Simulation summary

Compound  Symmetry  System  Theory  Remark  Result
4H-silicon carbide  -  aluminum-for-silicon substitution, on the hexagonal site of Si, net spin 1 μB at charge 0 and 0 μB at charge -1  HSE  the carrier changes its orbital on the way; from an extrapolated curve; such barriers missed their lab check, and real ones can be far lower  classical barrier for hole capture at charge state -1 (configuration-coordinate diagram) 0.00 eV
β-silicon nitride  -  missing silicon atom, net spin 1 μB at charge -3 and 0 μB at charge -4  DD-r2SCAN  an unsure charge correction; such barriers missed their lab check, and real ones can be far lower  classical electron capture barrier at charge -3 from the configuration coordinate diagram 1.05 eV; electron capture barrier from Marcus theory (initial charge state -3) 1.22 eV
monoclinic HfO2  P21/c  Ba on Hf's site, net spin 0 μB at charge 0 and 1 μB at charge -1  HSE  one charge is never the lowest (negative U); such barriers missed their lab check, and real ones can be far lower  classical electron capture barrier at charge 0 from the configuration coordinate diagram 0.00 eV
beta-gallium oxide  -  copper-for-gallium substitution, on the Ga site with 6 O neighbours at a mean 2.00 Å, net spin 2 μB at charge 0 and 1 μB at charge -1  DD-r2SCAN  from an extrapolated curve; such barriers missed their lab check, and real ones can be far lower  classical electron capture barrier at charge 0 from the configuration coordinate diagram 0.72 eV
wurtzite ZnO  P63mc  K on Zn's site, net spin 1 μB at charge 0 and 0 μB at charge -1  HISS  such barriers missed their lab check, and real ones can be far lower  classical electron capture barrier at charge 0 from the configuration coordinate diagram 0.42 eV; electron capture barrier from Marcus theory (initial charge state 0) 0.63 eV; classical barrier for hole capture at charge state -1 (configuration-coordinate diagram) 0.00 eV; Marcus barrier for hole capture in charge state -1 0.01 eV
diamond cubic Si  Fd-3m  Sc on Si's site, net spin 0 μB at charge +1 and 1 μB at charge 0, in a metastable form at charge +1  HSE  a lower electronic state was found; one charge would lose its carrier to a band; one vibration describes it poorly; such barriers missed their lab check, and real ones can be far lower  classical barrier for hole capture at charge state 0 (configuration-coordinate diagram) 0.11 eV; Marcus barrier for hole capture in charge state 0 0.08 eV
wurtzite GaN  P63mc  Si on N's site, net spin 1 μB at charge +2 and 2 μB at charge +1, in a metastable form at charge +1  r²SCAN  it has rearranged away from the named sites; one charge is never the lowest (negative U); the same atoms are lower as another defect; a lower electronic state was found; such barriers missed their lab check, and real ones can be far lower  classical electron capture barrier at charge +2 from the configuration coordinate diagram 0.00 eV; electron capture barrier from Marcus theory (initial charge state +2) 0.00 eV; classical barrier for hole capture at charge state +1 (configuration-coordinate diagram) 0.85 eV; Marcus barrier for hole capture in charge state +1 0.50 eV
alpha-quartz SiO2  P3221  As on Si's site next to interstitial H, net spin 0 μB at charge 0 and 1 μB at charge -1  HISS  it has rearranged away from the named sites; one charge is never the lowest (negative U); one vibration describes it poorly; such barriers missed their lab check, and real ones can be far lower  classical electron capture barrier at charge 0 from the configuration coordinate diagram 0.76 eV